{"formula": "vitreous LaAlO3", "case": "reaction Al-O + H2O → Al-OH + H-O of one molecule with one Al-O bond, attack on Al with 4 O ligands, at one bond of length 1.71 Å selected for a low TS, leaving O attached to 1 Al and 2 La at 128° and 130° relative to the bond", "xc": "transition-state theory on r2SCAN+rVV10", "remark": "not checked against measurements; a learned potential made the glass; other bonds change too; the search is unsure in glasses with a metal; rough, as the saddle's unstable mode wasn't resolved; the attacked bond doesn't fully break; includes a lasting rearrangement of the glass; no tunnelling or back reaction", "log10 of the rate per bond in s⁻¹ (in equilibrium with the gas at 1 bar, 400 °C)": 3.7, "log10 of the rate per bond in s⁻¹ (in equilibrium with the gas at 1 bar, 900 °C)": 4.0}
{"formula": "amorphous Zn2SiO4", "case": "reaction Si-O + H2 → Si-H + H-O of one molecule with one Si-O bond, at one 1.6 Å bond picked for a low transition state, with the attacked Si bonded to 4 O, and the leaving O to 1 Si and 1 Zn at an angle of 109° to the bond", "xc": "transition-state theory on r2SCAN+rVV10", "remark": "not checked against measurements; a learned potential made the glass; the search is unsure in glasses with a metal; reducing the cations instead may be far more favourable; the highest of 2 saddles; rough, as the saddle's unstable mode wasn't resolved; a higher saddle may lie on the way; no tunnelling or back reaction", "log10 of the rate per bond in s⁻¹ (in equilibrium with the gas at 1 bar, 400 °C)": -3.2, "log10 of the rate per bond in s⁻¹ (in equilibrium with the gas at 1 bar, 900 °C)": 0.8}
{"formula": "vitreous La2Si2O7", "case": "reaction La-O + CH3OH → La-OCH3 + H-O of one molecule with one La-O bond, for cleavage of one 2.16 Å bond chosen for its low transition- and final-state energies, with attack on La bound to 6 O and the leaving O bridging 3 La at 127° and 138° to the cleaved bond", "xc": "transition-state theory on r2SCAN+rVV10", "remark": "not checked against measurements; a learned potential made the glass; other bonds change too; the search is unsure in glasses with a metal; the attacked bond doesn't fully break; no tunnelling or back reaction", "log10 of the rate per bond in s⁻¹ (in equilibrium with the gas at 1 bar, 400 °C)": 6.2, "log10 of the rate per bond in s⁻¹ (in equilibrium with the gas at 1 bar, 900 °C)": 5.4}
{"formula": "amorphous MgSiO3", "case": "reaction Mg-O + H2 → Mg-H + H-O of one molecule with one Mg-O bond, at one 2.01 Å bond picked for a low transition state, with the attacked Mg bonded to 4 O, and the leaving O to 1 Si and 3 Mg at angles of 88°, 91° and 122° to the bond", "xc": "transition-state theory on r2SCAN+rVV10", "remark": "not checked against measurements; a learned potential made the glass; other bonds change too; may be several orders of magnitude too high; the search is unsure in glasses with a metal; rough, as the saddle's unstable mode wasn't resolved; includes a lasting rearrangement of the glass; a higher saddle may lie on the way; no tunnelling or back reaction", "log10 of the rate per bond in s⁻¹ (in equilibrium with the gas at 1 bar, 25 °C)": -16.4}
{"formula": "vitreous SrTiO3", "case": "reaction Ti-O + NH3 → Ti-NH2 + H-O of one molecule with one Ti-O bond, single representative site, bond length 1.83 Å, nearest neighbors 5 O for the attacked Ti and 2 Ti and 2 Sr for the leaving O, whose other bonds lie at 90°, 94° and 129° to the breaking bond", "xc": "transition-state theory on r2SCAN+rVV10", "remark": "not checked against measurements; a learned potential made the glass; other bonds change too; the search is unsure in glasses with a metal; the attacked bond doesn't fully break; no tunnelling or back reaction", "log10 of the rate per bond in s⁻¹ (in equilibrium with the gas at 1 bar, 400 °C)": -7.8, "log10 of the rate per bond in s⁻¹ (in equilibrium with the gas at 1 bar, 900 °C)": -2.3}
{"formula": "vitreous Al2SiO5", "case": "reaction Si-O + HCl → Si-Cl + H-O of one molecule with one Si-O bond, representative scissile bond of 1.63 Å, attacked Si center 4-fold coordinated by O, departing O 2-fold by Si with a bond angle of 137°", "xc": "transition-state theory on r2SCAN+rVV10", "remark": "not checked against measurements; a learned potential made the glass; other bonds change too; the search is unsure in glasses with a metal; includes a lasting rearrangement of the glass; no tunnelling or back reaction", "log10 of the rate per bond in s⁻¹ (in equilibrium with the gas at 1 bar, 400 °C)": -9.1, "log10 of the rate per bond in s⁻¹ (in equilibrium with the gas at 1 bar, 900 °C)": -3.0}
{"formula": "hydrogenated amorphous silicon (a-Si:H) containing 10% hydrogen (H12Si108 supercell)", "case": "reaction Si-H + H2S → Si-SH + H2 of one molecule with one Si-H bond, reacting bond 1.49 Å long, chosen for a low transition-state energy, attacked atom Si bonded to 1 H and 3 Si, leaving atom H bonded to 1 Si", "xc": "transition-state theory on r2SCAN+rVV10", "remark": "not checked against measurements; a learned potential made the glass; other bonds change too; some cells of the glass have a lower form; no tunnelling or back reaction", "log10 of the rate per bond in s⁻¹ (in equilibrium with the gas at 1 bar, 400 °C)": -3.2, "log10 of the rate per bond in s⁻¹ (in equilibrium with the gas at 1 bar, 900 °C)": 1.2}
{"formula": "vitreous La2O3", "case": "reaction La-O + NH3 → La-NH2 + H-O of one molecule with one La-O bond, one typical site with d(La–O) = 2.46 Å, CN(attacked La) = 7 O, CN(leaving O) = 4 La, ∠La–O–La = 104°, 106° and 135° to this bond", "xc": "transition-state theory on r2SCAN+rVV10", "remark": "not checked against measurements; a learned potential made the glass; other bonds change too; the search is unsure in glasses with a metal; the attacked bond doesn't fully break; includes a lasting rearrangement of the glass; no tunnelling or back reaction", "log10 of the rate per bond in s⁻¹ (in equilibrium with the gas at 1 bar, 400 °C)": 0.0, "log10 of the rate per bond in s⁻¹ (in equilibrium with the gas at 1 bar, 900 °C)": 2.3}